Computed values

ordered Zr$_{0.4}$Ti$_{0.6}$O [No. 12] by vdW-DF (remark: doubtful: it includes the strain energy of another functional's geometry) -> energy of mixing from TiO and ZrO in the C2/m structure 55.11 meV/atom